{"formula": "hydroxylated m-ZrO2(-111) surface (4.5 bridging OH/nm²)", "case": "reaction Ru(tmm)(CO)3 → Ru(tmm)(CO)2* + CO (Ru(tmm)(CO)3 = tricarbonyl(trimethylenemethane)ruthenium) at a full inhibitor layer of acetic acid (bound by AcOH + OH* → C2H3O2* + H2O; 4.5 per nm²), less one molecule per cell,, supercell area of 1.33 nm²", "xc": "rev-vdW-DF2//r2SCAN+rVV10", "remark": "not checked against measurements", "reaction energy (from the separated reactants to the adsorbed products) [eV]": 1.20, "reaction energy (from the separated reactants to the separated products) [eV]": 1.43}
{"formula": "bare Ru(0001)", "case": "reaction Ru(EtCp)2 → C14H17Ru* + H* (by C-H scission; Ru(EtCp)2 = bis(ethylcyclopentadienyl)ruthenium) at a full inhibitor layer of butanoic acid (bound by nPrCOOH → C4H7O2* + ½ H2; 6.3 per nm²), less one molecule per cell,, 1.57 nm² cell", "xc": "rev-vdW-DF2//r2SCAN+rVV10", "remark": "not checked against measurements; the inhibitors move aside, over an unknown barrier", "reaction energy (from the separated reactants to the adsorbed products) [eV]": 1.49}
{"formula": "Cl-terminated Si(001)-(2×1) under −3.0% biaxial strain", "case": "reaction Ge (second layer) + Si (top layer) → Ge (top layer) + Si (second layer) (direct exchange between the top two layers; the two bonded atoms swap places directly, with no adatom or vacancy to help), surface supercell of 2.22 nm²", "xc": "HSE06-D3(BJ)//r2SCAN+rVV10", "remark": "not checked against measurements", "reaction energy [eV]": 0.33}
{"formula": "reaction cyclo[CCCHCHCH]* → CCHCHCHC* on Si-terminated C49-TiSi2(021) (axes a < c < b)", "xc": "r2SCAN+rVV10//rev-vdW-DF2", "remark": "not checked against measurements", "reaction energy (each species adsorbed separately) [eV]": 0.32}
{"formula": "bare W(110)", "case": "reaction CoCp2 → C10H9Co* + H* (by C-H scission; CoCp2 = bis(cyclopentadienyl)cobalt), 1.13 nm² cell", "xc": "r2SCAN+rVV10", "remark": "not checked against measurements", "reaction energy (from the separated reactants to the adsorbed products) [eV]": -2.82}
{"formula": "the reaction CHCHCHCHCCH* → CHCHCH* + CHCCH* on Si-terminated PtSi(011) (axes b < a < c)", "xc": "r2SCAN+rVV10//rev-vdW-DF2", "remark": "not checked against measurements", "reaction energy (each species adsorbed separately) [eV]": -0.02}
{"formula": "the reaction CH3C(C)O* → CH3CO* + C* on Rh(111)", "xc": "optB88-vdW//rev-vdW-DF2", "remark": "not checked against measurements", "reaction energy (each species adsorbed separately) [eV]": -0.11}
{"formula": "Mo(110), with half a layer of O in threefold hollows (2×1)", "case": "reaction TiCl4 → TiCl3* + Cl* (dissociative adsorption), 1.12 nm² cell", "xc": "RPBE//r2SCAN+rVV10", "remark": "not checked against measurements", "reaction energy (from the separated reactants to the product) [eV]": -0.14, "reaction energy (from the separated reactants to the product, at the best site found) [eV]": -0.64}